C12H36AgBiI12N4 (space group P-1, #2) was studied in r2SCAN+rVV10, where its hole effective mass at 13° from [1−10] equals 0.43 mₑ, its hole effective mass at 17° from [110] equals 0.63 mₑ and its hole effective mass mh* normal to the (001) plane equals 30 mₑ.
Within r2SCAN+rVV10, Ca3BiP (space group Pmmn) is found to have a hole effective mass along b of 0.34 mₑ, a mh* (∥ a) of 1.8 mₑ and a c-axis hole mass mh,c of 23 mₑ.
Within r2SCAN+U, VO(OH) (space group Pnma) is found to have a hole effective mass along b of 2.4 mₑ, a c-axis hole mass mh,c of 2.5 mₑ and a mh* (∥ a) of 7.2 mₑ.
Within DFT-r2SCAN, PuAc2H8 (space group Immm, #71) is found to have a mh* (∥ a) of 5.1 mₑ, a c-axis hole mass mh,c of 6.0 mₑ and a hole effective mass along b of 17 mₑ.
Within r2SCAN+rVV10, Na2CaCeTe4 (space group P2/m) is found to have a hole effective mass at 12° from [101] of 1.1 mₑ, a hole effective mass at 12° from [10−1] of 2.1 mₑ and a hole effective mass along b of 2.1 mₑ.
URa3Se7 (space group Imm2, #44) was studied in r2SCAN+rVV10, where its mh* (∥ a) equals 1.4 mₑ, its hole effective mass along b equals 35 mₑ and its c-axis hole mass mh,c equals 48 mₑ.
Within DFT-r2SCAN, SrPdO2 (space group Cmcm) is found to have a c-axis hole mass mh,c of 0.42 mₑ.
Mg2K3RbGe2 (space group Pm, #6) was studied in DFT-r2SCAN, where its hole effective mass at 6° from [10−1] equals 0.85 mₑ, its hole effective mass along b equals 1.3 mₑ and its hole effective mass at 7° from [101] equals 4.8 mₑ.
Within r2SCAN+U, Ca3Co3As4O16 (space group P21/c, #14) is found to have a hole effective mass along b of 25 mₑ.
Within r2SCAN+rVV10, TiLiCsCl6 (space group P312, #149) is found to have an ab-plane hole mass of 7.0 mₑ and a c-axis hole mass mh,c of 41 mₑ.
Within r2SCAN+U, CaMnO4B (space group Pnma, #62) is found to have a c-axis hole mass mh,c of 1.6 mₑ, a hole effective mass along b of 2.1 mₑ and a mh* (∥ a) of 5.4 mₑ.
Within r2SCAN+rVV10, Tl2AtBr (space group R-3m, #166) is found to have an ab-plane hole mass of 0.38 mₑ and a c-axis hole mass mh,c of 0.46 mₑ.